crystal & symmetry & theory & remark & result \\
\hline
Hf$_{2}$CN$_{4}$ & P-3m1 & PET-OMat-S (machine-learned potential) & - & elastic tensor component C$_{44}$ 24.23 GPa; ν (Hill average) 0.402; polycrystalline longitudinal sound velocity 5.148 km/s; polycrystalline shear wave velocity 2.086 km/s; θ$_{D}$ from elastic constants 303.8 K \\
SnCs$_{2}$Cl$_{4}$Br$_{2}$ & I4/mmm & PET-MAD-S 1.6 (machine-learned potential) & - & elastic tensor component C$_{44}$ 8.22 GPa; ν (Hill average) 0.273; polycrystalline longitudinal sound velocity 2.285 km/s; polycrystalline shear wave velocity 1.276 km/s; θ$_{D}$ from elastic constants 131.3 K \\
HgFe$_{2}$Y$_{3}$ & P4/mmm & HISS & not the ground state; doubtful & elastic tensor component C$_{44}$ 47.43 GPa; ν (Hill average) 0.261; polycrystalline longitudinal sound velocity 4.098 km/s; polycrystalline shear wave velocity 2.329 km/s; θ$_{D}$ from elastic constants 267.1 K \\
Cr$_{2}$WV & Fm-3m & PBEsol & - & elastic tensor component C$_{44}$ 89.45 GPa; ν (Hill average) 0.315; polycrystalline longitudinal sound velocity 6.212 km/s; polycrystalline shear wave velocity 3.228 km/s; θ$_{D}$ from elastic constants 460.7 K \\
Ti3VC2Ga2 & P3m1 & MACE-MPA-0 (machine-learned potential) & - & elastic tensor component C$_{44}$ 101.7 GPa; ν (Hill average) 0.244; polycrystalline longitudinal sound velocity 7.034 km/s; polycrystalline shear wave velocity 4.090 km/s; θ$_{D}$ from elastic constants 571.1 K \\
CdSc$_{2}$O$_{4}$ & R3m & MACE-MPA-0 (machine-learned potential) & - & elastic tensor component C$_{44}$ 28.43 GPa; ν (Hill average) 0.372; polycrystalline longitudinal sound velocity 6.315 km/s; polycrystalline shear wave velocity 2.852 km/s; θ$_{D}$ from elastic constants 400.4 K \\
Ca2OsO6 & P-3 & PBEsol & - & elastic tensor component C$_{44}$ 8.19 GPa; ν (Hill average) 0.363 \\
Li$_{2}$NaP & Fm-3m & vdW-DF-cx & - & elastic tensor component C$_{44}$ 31.83 GPa; ν (Hill average) 0.197; polycrystalline longitudinal sound velocity 6.487 km/s; polycrystalline shear wave velocity 3.983 km/s; θ$_{D}$ from elastic constants 522.9 K \\
Zn$_{4}$SSe$_{2}$Te & I-42m & Stillinger-Weber (force field) & - & elastic tensor component C$_{44}$ 41.05 GPa; ν (Hill average) 0.308; polycrystalline longitudinal sound velocity 4.860 km/s; polycrystalline shear wave velocity 2.561 km/s; θ$_{D}$ from elastic constants 297.5 K \\
Zn4S3Te & P3m1 & PET-OMAD-S (machine-learned potential) & - & elastic tensor component C$_{44}$ 25.12 GPa; ν (Hill average) 0.308; polycrystalline longitudinal sound velocity 4.726 km/s; polycrystalline shear wave velocity 2.491 km/s; θ$_{D}$ from elastic constants 299.3 K \\
Ni$_{2}$Co & I4/mmm & EAM (force field) & - & elastic tensor component C$_{44}$ 66.29 GPa; ν (Hill average) 0.317; polycrystalline longitudinal sound velocity 5.101 km/s; polycrystalline shear wave velocity 2.639 km/s; θ$_{D}$ from elastic constants 386.4 K \\
Ga$_{6}$InP$_{5}$As$_{2}$ & R3m & PET-OMat-S (machine-learned potential) & - & elastic tensor component C$_{44}$ 35.64 GPa; ν (Hill average) 0.247; theoretical Vickers hardness (H$_{v}$, empirical model) 6.101 GPa; polycrystalline longitudinal sound velocity 5.211 km/s; polycrystalline shear wave velocity 3.021 km/s; θ$_{D}$ from elastic constants 353.8 K \\